Computed values

compound & symmetry & method & E$_{form}$ [eV atom⁻¹] \\
\hline
Mg3Zn3SeO5 & R32 & PBEsol+D3 & -1.78 \\
Fe2P2O7 & C2/m & DFT-r2SCAN & -2.07 \\